Compound & Space group & Case & Theory & Remark & Total-energy difference E − E_P63mc [meV per atom] \\
\hline
GaNiAgSc & F4̄3m, #216 & - & hybrid DFT (HSE06) & doubtful: it includes the strain energy of another functional's geometry & 54.11 \\
SnCuHf & P6₃/mmc, #194 & - & DFT-LDA & doubtful: it includes the strain energy of another functional's geometry & 6.21 \\
3C-SiC & F4̄3m, #216 & - & DFT-LDA & - & 1.10 \\
wurtzite ZnS & P6₃mc, #186 & from an initial WZ structure & TM & - & 0.59 \\
zinc blende WN & - & - & DFT-LDA & doubtful: it includes the strain energy of another functional's geometry & 491.0 \\
InSeBr & P3m1, #156 & - & PBEsol+D3(BJ) & doubtful: it includes the strain energy of another functional's geometry & 0.46 \\
InGeP & P3m1, #156 & - & BLYP & doubtful: it includes the strain energy of another functional's geometry & 14.12 \\
Te₂Se & P3̄m1, #164 & - & DFT (r2SCAN) & doubtful: it includes the strain energy of another functional's geometry & 41.92 \\